Formula & Symmetry & Case & Functional & Remark & net moment change per monovacancy (ΔM_vac) [Bohr magnetons] \\
\hline
ordered Zr0.25Ti0.75N & Cmmm, #65 & neutral nitrogen-site vacancy (VN) & DFT (r2SCAN) & - & 0.00 \\
InCuGeS4 & I-4, #82 & neutral sulfur-site vacancy (VS) & DFT (r2SCAN) & - & 0.00 \\
delafossite AgInO2 & R-3m & neutral O vacancy & hybrid DFT (HSE06) & - & 0.00 \\
PdLa & Cmcm, #63 & neutral palladium-site vacancy (VPd) & DFT (r2SCAN) & - & 0.00 \\
SrGa2As2 & P2/m & neutral Ga vacancy & DFT (r2SCAN) & - & 0.00 \\
Bi3Pd2Sr3 & Cmcm, #63 & neutral bismuth-site vacancy (VBi) & DFT (r2SCAN) & - & 0.00 \\
Mn3OF5 & C2/m, #12 & neutral manganese-site vacancy (VMn) & r2SCAN+U & - & 4.99 \\
Nd2GeS & C2/c, #15 & neutral sulfur-site vacancy (VS) & DFT (r2SCAN) & 4f moments left out & 0.00 \\
yttrium orthoscandate & Pnma, #62 & neutral oxygen-site vacancy (VO) & DFT (r2SCAN) & - & 0.00 \\
CuY2S & Cmcm, #63 & neutral copper-site vacancy (VCu) & DFT (r2SCAN) & - & 0.00 \\
Cd2HgTe2Se & I-4m2, #119 & neutral cadmium-site vacancy (VCd) & r2SCAN+rVV10 & - & 0.00 \\
Ti2Tl2O5 & C2/m, #12 & neutral oxygen-site vacancy (VO) & hybrid DFT (HSE06) & - & 0.00 \\
rutile stannic oxide & P4_2/mnm, #136 & neutral oxygen-site vacancy (VO) & DFT (r2SCAN) & - & 0.00 \\
GdAg2Au & Pmmn & neutral Ag vacancy & DFT (r2SCAN) & - & 0.03 \\
Bi6SbO12 & R-3 & neutral O vacancy & DFT (r2SCAN) & - & 0.00 \\
TlPd3Na2 & R-3m, #166 & neutral palladium-site vacancy (VPd) & DFT (r2SCAN) & - & 0.00 \\
NiGeO2 & P2_1/c, #14 & neutral oxygen-site vacancy (VO) & r2SCAN+U & - & 2 \\
Sr8Bi5I & I-4 & neutral Sr vacancy & DFT (r2SCAN) & - & 0.78 \\
double perovskite strontium aluminum niobate & - & neutral oxygen-site vacancy (VO) & DFT (r2SCAN) & - & 0.00 \\
InSbTe3 & R3m, #160 & neutral tellurium-site vacancy (VTe) & r2SCAN+rVV10 & - & 0.00 \\
Zn5Pt2Sr5 & C2/m, #12 & neutral zinc-site vacancy (VZn) & DFT (r2SCAN) & - & 0.00 \\
Ir2MnTa & I4/mmm, #139 & neutral iridium-site vacancy (VIr) & DFT (r2SCAN) & - & 0.00 \\
InGd3O6 & R-3, #148 & neutral oxygen-site vacancy (VO) & DFT (r2SCAN) & - & 0.00 \\
Fe4Bi3LaO12 & Pm, #6 & neutral oxygen-site vacancy (VO) & r2SCAN+U & - & 0.00 \\
ordered HgTe0.5S0.5 & I-42d, #122 & neutral mercury-site vacancy (VHg) & r2SCAN+rVV10 & - & 0.00 \\
Sc7GeS5 & Cmcm, #63 & neutral sulfur-site vacancy (VS) & DFT (r2SCAN) & - & 0.00 \\
triclinic copper(II) tungstate & - & neutral oxygen-site vacancy (VO) & r2SCAN+U & - & 0.67 \\
Bi2LaLi & P4/nmm, #129 & neutral lanthanum-site vacancy (VLa) & r2SCAN+rVV10 & - & 0.00 \\
InRhLa & P-62m, #189 & neutral lanthanum-site vacancy (VLa) & DFT (r2SCAN) & - & 0.00 \\
ordered Cd0.2Zn0.8Se & I-4m2, #119 & neutral selenium-site vacancy (VSe) & r2SCAN+rVV10 & - & 0.00 \\
HgCd4Te5 & I-4 & neutral Hg vacancy & r2SCAN+rVV10 & - & 0.00 \\
ZrSi2O6 & C2/c, #15 & neutral oxygen-site vacancy (VO) & DFT (r2SCAN) & - & 0.00 \\